Simulation summary

Pollmann-Büttner model on r²SCAN+rVV10, with the ions' screening predicts that Sr2ZnS3 (Pnma, No. 62) has a phonon-screened direct-exciton binding energy Eb of 0.0659 eV and a direct-exciton radius r_exc including lattice polarization of 10.9 Å.